Cd4SSe2Te [P3m1]; Stillinger-Weber (force field); cell volume per atom: 28.4 Å³/atom